Within DFT (r2SCAN), an O atom (bonded to 3 In and 1 Ga; 3.17 Å from the defect) at interstitial H (charge -1; as H on metal; nearest metals In at 1.8 Å, In at 2.1 Å, Ga at 2.7 Å, In at 3.2 Å and Ga at 3.4 Å) in a-InGaO (In:Ga = 1:1) (remark: such values missed their lab check; a learned potential made the glass; usually not the lowest form at this charge; includes a lasting rearrangement of the glass) is found to have an oxygen-17 quadrupolar coupling C_Q of 2.42 MHz and an EFG asymmetry parameter η of 0.66.
Within HSE06 on r2SCAN geometries, an O atom (of a hydroxyl; neighbours Ga at 2.02 Å (which has 6 O), In at 2.26 Å (5 O), In at 2.35 Å (7 O); H at 0.994 Å; 0.99 Å from the defect) at interstitial H (charge -1; as a hydroxyl; nearest metals Ga at 2.3 Å, Ga at 2.5 Å, In at 2.5 Å, Ga at 2.9 Å and In at 3.0 Å) in amorphous In-Ga oxide (In:Ga = 1:2) (remark: such values missed their lab check; a learned potential made the glass; metals trap two of the electrons, and in HSE06 such forms are almost never as stable as charge +1; includes a lasting rearrangement of the glass) is found to have an oxygen-17 quadrupolar coupling C_Q of -4.15 MHz and an EFG asymmetry parameter η of 0.68.
Within LAK on r2SCAN geometries, an O atom (bonded to 2 Ga and 1 Zn at 1.84 to 2.03 Å) in amorphous 2:3:1 indium-gallium-zinc oxide (no defects, quench #5) (remark: such values missed their lab check; a learned potential made the glass) is found to have an oxygen-17 quadrupolar coupling C_Q of 6.02 MHz.
Within LAK on r2SCAN geometries, an O atom (bonded to 1 Ga and 2 Zn; 2.94 Å from the defect) at an O vacancy (charge 0; the missing O was bonded to 2 Ga and 1 Zn; nearest metals Ga at 1.0 Å, Ga at 2.0 Å, Zn at 2.4 Å, Zn at 3.1 Å and Zn at 3.6 Å) in amorphous 1:3:6 indium-gallium-zinc oxide (remark: such values missed their lab check; a learned potential made the glass) is found to have an oxygen-17 quadrupolar coupling C_Q of 4.38 MHz.